Crystal, Symmetry, System, Theory, Remark, Result, expt.
L10 FePt, P4/mmm, "(110)-oriented surface, film thickness 9.5 Å", LDA (VWN), doubtful: it includes the strain energy of another functional's geometry, surface formation energy 2.77 J m-2, -
cubic Ag, Fm-3m, "(110)-oriented surface, film thickness 5.7 Å", GGA-PBEsol, -, electronic DOS g(E_F) 0.320 states/eV per atom, -
trigonal ordered GaAs0.5Sb0.5, P3m1, "neutral Sb on the As site (SbAs), 36 atoms per supercell, pure elements as reference", r²SCAN, doubtful: it includes the strain energy of another functional's geometry, ΔE_f 0.19 eV, -
monoclinic ordered NaBiS1.5Te0.5, Cm, "(010)-oriented surface, film thickness 8.3 Å", PBE0@PBE, -, calculated min. direct gap 3.078 eV, -
D019 Ni3Sn, -, -, GGA-PBEsol, doubtful: it includes the strain energy of another functional's geometry, formation enthalpy -0.20 eV atom⁻¹, "formation enthalpy = -97.3 kJ/mol, or -0.252 eV/atom (298 K)"
triclinic ordered Al0.625In0.125Ga0.25P0.75As0.25, P1, "neutral P vacancy (VP) (site 3 of 6), 32 atoms per supercell, pure elements as reference", r2SCAN+rVV10, doubtful: it includes the strain energy of another functional's geometry, ΔE_f 4.43 eV, -
monoclinic TiVSe2Te2, Pm, "sheet, 1L", PBE+D3(BJ), -, average distance from each atom to its closest neighbor 2.574 Å; thickness d from the bottommost to the topmost atom 3.349 Å; unit-cell parameter a 3.526 Å; b-axis length 6.075 Å, -
NaLaTi2O6, I-42m, "(100) surface, 5.5 Å film", GGA-PBE, -, ionization potential (IP) 5.51 eV, -